First-principles data

[SCAN+rVV10] GeBiSbS₄, free-standing 2D crystal (remark: doubtful): electron affinity χ = 6.0 eV
[r2SCAN] GeSbGaTe₄, free-standing 2D crystal (remark: doubtful): electron affinity χ = 4.6 eV
[LDA] SnGeS3, sheet, +2% biaxial strain in its plane: electron affinity χ = 3.9 eV
[LDA] CdI₂, free-standing 2D crystal: electron affinity χ = 4.0 eV